First-principles data

compound & space group & theory & elastic constant (C44) [GPa] & elastic constant (C55) [GPa] & elastic constant (C66) [GPa] \\
\hline
Nb3Mo5 & Imm2 & r²SCAN & 141 & 79.3 & 75.8 \\